Computed values

1. ordered HgSe0.5Te0.5(11-20) (No. 156), 9.1 Å film: HSE06 electron affinity 4.46 eV
2. GeSi3C3Sn(010) (No. 8), 3.4 Å film: PBEsol surface energy 1.46 J/m2